Computed values

As measured, CaCl2 (Pnnm) has a = 6.24, c = 4.2 Å (on the paper's own axes). As measured, unstrained CaCl2 (hydrophilite, Pnnm) has a density of 2.15 g/cm³. orthorhombic CaCl2 (Pnnm) (+2.4% biaxial strain parallel to (010)) was studied in PBE, where its lattice constant a equals 6.554 Å, its lattice constant b equals 6.266 Å, its lattice constant c equals 4.297 Å, its density equals 2.089 g/cm³, its mean distance to the nearest neighbour equals 2.771 Å and its shortest distance from Cl to its first shell of neighbours equals 2.771 Å.
monoclinic NiPdGeSi (Pm) (+3% biaxial strain parallel to (001)) was studied in PET-OMat-S (machine-learned potential), where its volume equals 14.7 Å³ per atom.
Within PBE, CdZn3Te4 (P3m1) is found to have a computed smallest direct gap of 0.760 eV.
Ca2Zn2S3Se (P3m1) was studied in PET-MAD-S 1.6+D3(BJ) (machine-learned potential), where its volume equals 25.4 Å³ per atom.